Relaxed structures from a DFT study of Ca on Ga's site at the threading edge (a-type) dislocation in GaN (P63mc)

They can include metastable forms and reference structures, such as a clean host or a free molecule. Learned potentials proposed many of the starting structures, and made any amorphous part.

The defect in the dipole's cell (CaGa339N340, net moment 1 μB), relaxed in r2SCAN:
680
Lattice="27.1054 0 -0.0001 1.511 27.6512 -0.0001 0 0 10.3674" pbc="T T T"
Ga 4.127 4.74 -0.001
Ga 7.868 4.754 0
Ga 17.972 9.802 0.002
Ga 21.073 9.77 0.003
Ga 14.908 9.938 0.001
Ga 24.166 9.852 0.003
Ga 11.893 10.125 0
Ga 27.195 10.052 0.001
Ga 19.515 12.537 0.006
Ga 22.578 12.562 0.005
Ga 16.491 12.686 0.002
Ga 25.586 12.769 0.002
Ga 13.495 12.889 0
Ga 1.442 13.062 -0.001
Ga 10.523 13.12 -0.001
Ga 21.035 15.247 0.01
Ga 18.044 15.413 0.006
Ga 24.016 15.467 0.005
Ga 15.068 15.654 0.001
Ga 26.978 15.771 0.002
Ga 12.073 15.857 0.002
Ga 2.893 15.975 0.002
Ga 9.041 16.012 0.001
Ga 5.965 16.055 0.001
Ga 19.638 18.072 0.022
Ga 22.416 18.104 0.019
Ga 16.712 18.407 0.011
Ga 25.33 18.482 0.008
Ga 13.687 18.598 0.003
Ga 1.27 18.686 0.003
Ga 10.615 18.743 0.002
Ga 4.375 18.796 0.001
Ga 7.501 18.814 0.001
Ga 18.773 21.099 0.007
Ga 23.248 21.161 0.016
Ga 15.542 21.282 0.005
Ga 26.515 21.342 0
Ga 21.176 23.757 -0.001
Ga 17.443 23.92 0.007
Ga 24.597 23.934 0.004
Ga 14.117 24.075 0.004
Ga 19.351 26.48 0.005
Ga 22.752 26.525 0.001
Ga 15.932 26.669 0.006
Ga 26.163 26.682 -0.001
Ga 12.549 26.84 -0.001
N 17.976 9.811 1.947
N 21.077 9.778 1.946
N 14.905 9.948 1.948
N 24.171 9.862 1.946
N 11.876 10.139 1.945
N 27.211 10.063 1.943
N 3.035 10.382 1.924
N 8.941 10.418 1.924
N 5.987 10.652 1.9
N 19.524 12.555 1.94
N 22.572 12.58 1.939
N 16.499 12.695 1.943
N 25.577 12.784 1.941
N 13.502 12.903 1.944
N 1.433 13.073 1.937
N 10.529 13.131 1.938
N 4.435 13.296 1.929
N 7.523 13.314 1.93
N 21.038 15.283 1.927
N 18.041 15.414 1.936
N 24.015 15.484 1.936
N 15.068 15.659 1.944
N 26.97 15.787 1.942
N 12.078 15.871 1.943
N 2.882 15.992 1.94
N 9.051 16.028 1.94
N 5.965 16.069 1.94
N 19.579 18.07 1.923
N 22.475 18.152 1.923
N 16.656 18.386 1.944
N 25.363 18.501 1.942
N 13.664 18.607 1.944
N 1.284 18.696 1.943
N 4.379 18.801 1.945
N 7.502 18.819 1.945
N 10.609 18.752 1.945
N 18.482 20.959 1.87
N 23.473 21.179 1.939
N 26.59 21.343 1.949
N 21.412 23.791 1.903
N 17.271 23.963 1.906
N 19.529 1.53 1.964
N 16.199 1.58 1.965
N 22.887 1.607 1.962
N 26.269 1.744 1.962
N 12.807 1.761 1.963
N 2.569 1.921 1.965
N 9.418 1.931 1.966
N 5.996 2.094 1.972
N 17.885 4.277 1.958
N 21.169 4.267 1.959
N 14.59 4.367 1.961
N 24.487 4.352 1.959
N 0.741 4.507 1.962
N 11.239 4.54 1.963
N 4.172 4.715 1.97
N 7.817 4.73 1.972
N 19.525 7.009 1.954
N 22.736 7.034 1.954
N 16.324 7.071 1.954
N 13.121 7.208 1.955
N 25.961 7.155 1.954
N 2.096 7.37 1.951
N 9.89 7.413 1.952
N 5.212 7.801 1.951
N 6.779 7.809 1.951
N 15.443 21.285 1.953
N 12.287 21.443 1.95
N 2.682 21.485 1.951
N 9.1 21.537 1.952
N 5.894 21.552 1.951
N 24.667 23.927 1.963
N 14.064 24.068 1.96
N 27.993 24.093 1.957
N 4.209 24.23 1.958
N 10.781 24.215 1.958
N 7.501 24.273 1.958
N 19.367 26.417 1.977
N 22.792 26.534 1.968
N 15.903 26.678 1.966
N 26.178 26.663 1.961
N 2.46 26.827 1.961
N 12.538 26.824 1.962
N 5.835 26.975 1.964
N 9.174 26.974 1.964
Ga 19.86 19.905 2.503
Ga 22.112 19.992 2.503
Ca 19.287 22.991 2.453
Ga 17.857 0.647 2.587
Ga 21.225 0.714 2.593
Ga 14.461 0.844 2.595
Ga 24.607 0.846 2.591
Ga 0.901 1.012 2.592
Ga 11.08 1.009 2.592
Ga 4.314 1.178 2.589
Ga 7.68 1.177 2.589
Ga 16.223 3.429 2.59
Ga 19.521 3.378 2.59
Ga 22.845 3.443 2.591
Ga 12.878 3.594 2.592
Ga 26.197 3.579 2.591
Ga 2.49 3.76 2.595
Ga 9.498 3.772 2.595
Ga 5.998 3.972 2.596
Ga 17.909 6.118 2.592
Ga 21.136 6.107 2.592
Ga 14.687 6.21 2.591
Ga 24.381 6.187 2.592
Ga 0.535 6.341 2.59
Ga 11.447 6.378 2.591
Ga 3.821 6.537 2.592
Ga 8.174 6.555 2.592
Ga 19.519 8.845 2.595
Ga 16.4 8.91 2.595
Ga 22.65 8.869 2.595
Ga 25.76 8.987 2.596
Ga 13.322 9.05 2.595
Ga 1.701 9.193 2.596
Ga 10.288 9.243 2.596
Ga 4.61 9.556 2.589
Ga 7.376 9.57 2.589
Ga 17.975 11.641 2.596
Ga 21.056 11.604 2.596
Ga 24.132 11.69 2.596
Ga 14.939 11.789 2.594
Ga 27.15 11.903 2.593
Ga 11.939 11.988 2.593
Ga 3.005 12.201 2.592
Ga 8.968 12.238 2.592
Ga 5.985 12.407 2.591
Ga 19.507 14.369 2.594
Ga 22.577 14.392 2.595
Ga 16.488 14.526 2.593
Ga 25.579 14.613 2.592
Ga 13.509 14.749 2.592
Ga 1.435 14.901 2.592
Ga 10.52 14.962 2.592
Ga 4.443 15.099 2.594
Ga 7.501 15.117 2.593
Ga 21.043 17.075 2.585
Ga 18.04 17.232 2.589
Ga 24.009 17.303 2.59
Ga 15.099 17.502 2.593
Ga 26.937 17.622 2.593
Ga 12.098 17.709 2.592
Ga 2.86 17.813 2.593
Ga 5.947 17.889 2.592
Ga 9.042 17.851 2.592
Ga 16.921 20.216 2.586
Ga 25.087 20.319 2.589
Ga 13.825 20.444 2.586
Ga 1.124 20.519 2.587
Ga 4.308 20.628 2.588
Ga 7.497 20.648 2.589
Ga 10.674 20.583 2.588
Ga 23.024 22.994 2.584
Ga 15.696 23.128 2.579
Ga 26.37 23.17 2.586
Ga 2.582 23.316 2.587
Ga 12.397 23.278 2.587
Ga 5.867 23.386 2.588
Ga 9.132 23.372 2.588
Ga 21.146 25.583 2.584
Ga 17.54 25.713 2.586
Ga 24.519 25.759 2.586
Ga 14.188 25.899 2.585
Ga 27.909 25.925 2.588
Ga 4.177 26.07 2.588
Ga 7.506 26.115 2.588
Ga 10.829 26.055 2.588
N 17.914 6.124 4.545
N 21.131 6.115 4.545
N 14.711 6.213 4.544
N 24.354 6.19 4.544
N 0.451 6.331 4.54
N 11.533 6.364 4.541
N 3.562 6.495 4.52
N 8.436 6.512 4.521
N 19.516 8.841 4.539
N 16.402 8.901 4.539
N 22.644 8.865 4.538
N 13.339 9.037 4.537
N 25.743 8.975 4.536
N 1.661 9.174 4.531
N 10.33 9.221 4.533
N 4.537 9.542 4.501
N 7.451 9.556 4.502
N 17.966 11.627 4.534
N 21.055 11.593 4.535
N 24.14 11.676 4.533
N 14.935 11.776 4.536
N 27.155 11.888 4.533
N 11.937 11.971 4.536
N 3 12.197 4.523
N 8.974 12.232 4.524
N 5.985 12.372 4.511
N 19.496 14.344 4.526
N 22.587 14.369 4.526
N 16.488 14.519 4.533
N 25.585 14.603 4.531
N 13.509 14.737 4.537
N 1.439 14.893 4.531
N 10.515 14.952 4.533
N 4.448 15.083 4.528
N 7.494 15.101 4.528
N 21.038 17.009 4.503
N 18.078 17.237 4.522
N 23.985 17.296 4.522
N 15.136 17.505 4.54
N 26.916 17.614 4.537
N 12.109 17.7 4.539
N 2.852 17.806 4.536
N 9.041 17.843 4.537
N 5.943 17.883 4.536
N 24.936 20.309 4.549
N 13.887 20.441 4.546
N 28.181 20.521 4.546
N 4.292 20.632 4.544
N 10.691 20.583 4.545
N 7.496 20.651 4.544
N 5.864 23.399 4.549
N 9.137 23.383 4.55
N 17.853 0.694 4.554
N 21.213 0.714 4.561
N 14.47 0.854 4.559
N 24.6 0.864 4.555
N 0.897 1.037 4.556
N 11.083 1.03 4.557
N 4.317 1.209 4.56
N 7.675 1.207 4.561
N 16.221 3.45 4.552
N 19.524 3.397 4.552
N 22.839 3.454 4.552
N 12.888 3.604 4.553
N 26.186 3.595 4.552
N 2.476 3.773 4.559
N 9.512 3.782 4.56
N 5.997 4.031 4.572
N 20.235 19.857 4.565
N 21.805 19.879 4.553
N 17.122 20.243 4.56
N 22.903 22.968 4.572
N 15.768 23.127 4.563
N 26.325 23.174 4.555
N 2.567 23.331 4.551
N 12.423 23.288 4.553
N 21.06 25.587 4.569
N 17.599 25.737 4.562
N 24.493 25.766 4.555
N 14.2 25.918 4.553
N 27.899 25.946 4.553
N 4.177 26.094 4.554
N 7.506 26.135 4.553
N 10.829 26.077 4.555
N 19.23 22.955 4.774
Ga 4.885 7.718 5.085
Ga 7.11 7.731 5.087
Ga 16.193 1.605 5.18
Ga 19.526 1.551 5.18
Ga 22.874 1.615 5.183
Ga 12.819 1.768 5.183
Ga 26.26 1.764 5.182
Ga 2.563 1.942 5.182
Ga 9.428 1.947 5.182
Ga 5.999 2.125 5.179
Ga 17.884 4.288 5.181
Ga 21.166 4.281 5.18
Ga 14.595 4.379 5.179
Ga 24.474 4.362 5.18
Ga 0.718 4.517 5.177
Ga 11.263 4.544 5.177
Ga 4.127 4.74 5.183
Ga 7.868 4.753 5.184
Ga 19.523 7.01 5.182
Ga 22.722 7.036 5.181
Ga 16.334 7.07 5.181
Ga 13.167 7.205 5.178
Ga 25.915 7.152 5.18
Ga 1.948 7.359 5.179
Ga 10.042 7.399 5.18
Ga 17.972 9.801 5.186
Ga 21.073 9.77 5.186
Ga 14.908 9.938 5.185
Ga 24.166 9.852 5.186
Ga 11.893 10.126 5.184
Ga 27.195 10.051 5.185
Ga 3.012 10.38 5.179
Ga 8.967 10.414 5.179
Ga 5.989 10.576 5.167
Ga 19.515 12.537 5.187
Ga 22.578 12.562 5.188
Ga 16.491 12.686 5.185
Ga 25.586 12.77 5.185
Ga 13.496 12.889 5.184
Ga 1.442 13.062 5.183
Ga 10.523 13.12 5.183
Ga 4.45 13.268 5.182
Ga 7.511 13.286 5.183
Ga 21.034 15.248 5.185
Ga 18.045 15.414 5.184
Ga 24.014 15.47 5.183
Ga 15.07 15.656 5.185
Ga 26.977 15.772 5.185
Ga 12.073 15.858 5.185
Ga 2.892 15.976 5.186
Ga 9.042 16.012 5.186
Ga 5.965 16.056 5.185
Ga 19.639 18.091 5.168
Ga 22.409 18.122 5.167
Ga 16.72 18.414 5.184
Ga 25.326 18.486 5.187
Ga 13.69 18.601 5.185
Ga 1.269 18.687 5.186
Ga 10.616 18.744 5.186
Ga 4.374 18.796 5.185
Ga 7.502 18.814 5.185
Ga 18.851 21.135 5.209
Ga 23.211 21.151 5.17
Ga 15.561 21.289 5.169
Ga 26.507 21.341 5.176
Ga 12.328 21.445 5.181
Ga 2.658 21.492 5.181
Ga 9.111 21.541 5.183
Ga 5.89 21.558 5.183
Ga 21.027 23.707 5.229
Ga 17.541 23.888 5.212
Ga 24.571 23.926 5.184
Ga 14.135 24.075 5.18
Ga 27.966 24.109 5.182
Ga 4.204 24.247 5.182
Ga 10.801 24.227 5.182
Ga 7.506 24.286 5.182
Ga 19.351 26.484 5.17
Ga 22.741 26.506 5.181
Ga 15.937 26.658 5.181
Ga 26.158 26.677 5.183
Ga 12.552 26.838 5.182
Ga 2.454 26.851 5.182
Ga 5.84 26.998 5.181
Ga 9.176 26.994 5.181
N 19.527 1.529 7.146
N 16.197 1.582 7.148
N 22.873 1.586 7.147
N 12.816 1.747 7.147
N 26.263 1.736 7.146
N 2.567 1.918 7.149
N 9.421 1.927 7.15
N 17.884 4.275 7.143
N 21.169 4.265 7.142
N 24.482 4.344 7.143
N 14.589 4.367 7.144
N 0.738 4.504 7.146
N 11.242 4.535 7.147
N 19.525 7.007 7.137
N 22.736 7.032 7.137
N 16.323 7.07 7.138
N 13.121 7.209 7.139
N 25.96 7.152 7.138
N 2.095 7.369 7.135
N 9.892 7.412 7.136
N 5.212 7.8 7.134
N 6.78 7.809 7.135
N 17.976 9.81 7.13
N 21.077 9.777 7.13
N 24.171 9.86 7.129
N 14.905 9.95 7.131
N 11.877 10.141 7.129
N 27.21 10.062 7.127
N 3.034 10.382 7.107
N 8.942 10.418 7.108
N 5.987 10.653 7.084
N 19.523 12.552 7.123
N 22.572 12.577 7.122
N 16.501 12.699 7.127
N 25.576 12.783 7.124
N 13.506 12.91 7.129
N 1.432 13.074 7.121
N 10.53 13.133 7.122
N 4.435 13.296 7.113
N 7.524 13.314 7.113
N 21.034 15.272 7.107
N 18.047 15.421 7.118
N 24.011 15.479 7.117
N 15.079 15.676 7.129
N 26.966 15.789 7.126
N 12.083 15.875 7.127
N 2.88 15.993 7.123
N 9.053 16.029 7.124
N 5.965 16.069 7.123
N 19.587 18.079 7.095
N 22.457 18.118 7.095
N 16.693 18.424 7.123
N 25.348 18.502 7.126
N 13.679 18.615 7.128
N 1.277 18.698 7.127
N 4.377 18.802 7.129
N 7.504 18.82 7.129
N 10.617 18.754 7.129
N 23.409 21.162 7.116
N 15.484 21.294 7.121
N 26.571 21.345 7.129
N 12.307 21.444 7.134
N 2.675 21.485 7.134
N 9.107 21.536 7.135
N 5.894 21.552 7.135
N 24.585 23.903 7.147
N 14.118 24.062 7.14
N 27.971 24.088 7.142
N 4.204 24.227 7.142
N 10.798 24.212 7.142
N 7.504 24.271 7.142
N 19.357 26.453 7.145
N 22.741 26.474 7.15
N 15.933 26.636 7.146
N 26.159 26.646 7.146
N 2.454 26.822 7.145
N 12.549 26.816 7.146
N 5.835 26.973 7.148
N 9.178 26.971 7.148
N 5.997 2.092 7.156
N 4.172 4.714 7.154
N 7.819 4.729 7.156
N 18.633 21.125 7.167
N 21.075 23.648 7.212
N 17.494 23.876 7.191
Ga 17.855 0.664 7.774
Ga 21.207 0.683 7.771
Ga 14.471 0.824 7.774
Ga 24.599 0.834 7.774
Ga 0.898 1.008 7.775
Ga 11.084 1.003 7.776
Ga 4.313 1.176 7.773
Ga 7.682 1.175 7.773
Ga 16.22 3.43 7.775
Ga 19.524 3.377 7.775
Ga 22.839 3.431 7.774
Ga 12.882 3.586 7.775
Ga 26.194 3.574 7.775
Ga 2.49 3.758 7.779
Ga 9.499 3.769 7.779
Ga 5.998 3.97 7.779
Ga 17.909 6.117 7.776
Ga 21.137 6.106 7.776
Ga 14.686 6.21 7.775
Ga 24.379 6.182 7.775
Ga 0.534 6.339 7.774
Ga 11.449 6.375 7.774
Ga 3.821 6.536 7.775
Ga 8.175 6.554 7.776
Ga 19.519 8.843 7.779
Ga 16.4 8.909 7.779
Ga 22.651 8.867 7.779
Ga 25.759 8.985 7.78
Ga 13.322 9.052 7.779
Ga 1.701 9.193 7.78
Ga 10.289 9.244 7.78
Ga 4.61 9.556 7.773
Ga 7.377 9.571 7.772
Ga 17.974 11.639 7.78
Ga 21.055 11.601 7.78
Ga 24.132 11.688 7.779
Ga 14.941 11.792 7.778
Ga 27.15 11.902 7.776
Ga 11.942 11.992 7.776
Ga 3.005 12.202 7.775
Ga 8.97 12.239 7.775
Ga 5.985 12.408 7.775
Ga 19.504 14.36 7.78
Ga 22.575 14.385 7.78
Ga 16.491 14.53 7.777
Ga 25.578 14.611 7.776
Ga 13.517 14.758 7.775
Ga 1.434 14.903 7.776
Ga 10.524 14.965 7.776
Ga 4.443 15.1 7.777
Ga 7.503 15.119 7.777
Ga 21.032 17.044 7.775
Ga 18.039 17.229 7.777
Ga 24.014 17.285 7.776
Ga 15.119 17.523 7.775
Ga 26.933 17.624 7.777
Ga 12.108 17.714 7.775
Ga 2.857 17.815 7.777
Ga 5.948 17.89 7.776
Ga 9.047 17.853 7.776
Ga 19.814 19.83 7.775
Ga 22.22 19.877 7.759
Ga 16.951 20.253 7.766
Ga 25.085 20.322 7.769
Ga 13.847 20.449 7.768
Ga 28.222 20.522 7.77
Ga 4.306 20.629 7.772
Ga 7.5 20.649 7.773
Ga 10.684 20.585 7.771
Ga 19.159 22.93 7.814
Ga 22.933 22.959 7.768
Ga 15.738 23.117 7.767
Ga 26.338 23.168 7.767
Ga 2.572 23.316 7.77
Ga 12.422 23.278 7.769
Ga 5.867 23.386 7.771
Ga 9.14 23.372 7.771
Ga 21.052 25.565 7.771
Ga 17.594 25.721 7.776
Ga 24.492 25.741 7.771
Ga 14.201 25.894 7.774
Ga 27.9 25.921 7.772
Ga 4.175 26.068 7.772
Ga 7.508 26.114 7.772
Ga 10.834 26.053 7.772
N 17.854 0.692 9.744
N 21.216 0.721 9.736
N 14.468 0.857 9.736
N 24.601 0.866 9.736
N 0.897 1.038 9.739
N 11.083 1.03 9.74
N 4.317 1.209 9.743
N 7.675 1.207 9.744
N 19.524 3.397 9.736
N 16.221 3.45 9.736
N 22.839 3.457 9.734
N 12.888 3.606 9.735
N 26.187 3.596 9.735
N 2.476 3.773 9.742
N 9.512 3.782 9.743
N 17.914 6.125 9.729
N 21.131 6.116 9.729
N 14.711 6.213 9.728
N 24.354 6.191 9.727
N 0.451 6.332 9.723
N 11.533 6.364 9.724
N 3.562 6.495 9.704
N 8.436 6.512 9.705
N 19.516 8.841 9.723
N 16.402 8.902 9.722
N 22.644 8.865 9.722
N 13.339 9.037 9.721
N 25.743 8.976 9.719
N 1.661 9.174 9.715
N 10.33 9.221 9.716
N 4.537 9.542 9.684
N 7.451 9.556 9.685
N 17.966 11.627 9.718
N 21.055 11.594 9.718
N 24.14 11.676 9.717
N 14.935 11.776 9.719
N 27.155 11.888 9.717
N 11.937 11.971 9.719
N 3 12.196 9.706
N 8.974 12.232 9.707
N 5.985 12.372 9.695
N 19.497 14.346 9.71
N 22.587 14.37 9.71
N 16.488 14.52 9.715
N 25.585 14.603 9.714
N 13.508 14.736 9.719
N 1.44 14.892 9.715
N 10.515 14.952 9.716
N 4.448 15.083 9.711
N 7.494 15.101 9.712
N 21.04 17.011 9.688
N 18.078 17.241 9.704
N 23.986 17.295 9.703
N 15.134 17.503 9.719
N 26.917 17.614 9.718
N 12.107 17.698 9.721
N 2.852 17.806 9.719
N 9.04 17.842 9.72
N 5.943 17.883 9.719
N 20.24 19.848 9.708
N 21.824 19.877 9.706
N 17.085 20.23 9.704
N 24.941 20.307 9.724
N 13.88 20.438 9.727
N 28.182 20.52 9.727
N 4.292 20.632 9.727
N 10.688 20.582 9.727
N 7.495 20.651 9.727
N 22.939 22.958 9.721
N 15.732 23.111 9.721
N 26.331 23.173 9.732
N 2.569 23.33 9.732
N 12.417 23.288 9.732
N 5.863 23.399 9.732
N 9.135 23.383 9.732
N 21.065 25.616 9.735
N 17.598 25.759 9.734
N 24.495 25.769 9.738
N 14.199 25.918 9.739
N 27.9 25.947 9.736
N 4.177 26.094 9.737
N 7.506 26.135 9.737
N 10.828 26.078 9.738
N 5.997 4.031 9.755
N 19.209 22.945 9.818
Ga 4.885 7.718 10.269
Ga 7.11 7.731 10.27
Ga 16.192 1.605 10.365
Ga 19.527 1.552 10.365
Ga 22.877 1.62 10.365
Ga 12.818 1.771 10.366
Ga 26.261 1.766 10.365
Ga 2.563 1.942 10.365
Ga 9.427 1.948 10.366
Ga 5.998 2.125 10.363
Ga 17.884 4.288 10.364
Ga 21.166 4.282 10.365
Ga 14.595 4.38 10.363
Ga 24.475 4.364 10.363
Ga 0.719 4.518 10.36
Ga 11.263 4.545 10.36
Ga 19.523 7.011 10.366
Ga 22.722 7.037 10.365
Ga 16.334 7.07 10.365
Ga 13.167 7.205 10.362
Ga 25.915 7.153 10.363
Ga 1.949 7.359 10.363
Ga 10.042 7.4 10.363
Ga 3.012 10.38 10.362
Ga 8.967 10.414 10.363
Ga 5.989 10.576 10.351
Ga 4.45 13.268 10.366
Ga 7.511 13.285 10.366
Ga 12.322 21.445 10.366
Ga 2.659 21.492 10.366
Ga 9.109 21.541 10.366
Ga 5.89 21.558 10.366
Ga 27.972 24.11 10.365
Ga 4.206 24.248 10.365
Ga 10.797 24.227 10.365
Ga 7.505 24.286 10.365
Ga 2.455 26.852 10.366
Ga 5.84 26.998 10.364
Ga 9.175 26.994 10.365
